Computed values

Crystal	Symmetry	System	Theory	Remark	Theoretical smallest direct gap [eV]
Mo2S2SeTe	#156	-1.5% biaxial strain in the (0001) plane	GW (G0W0 from LDA)	doubtful	1.560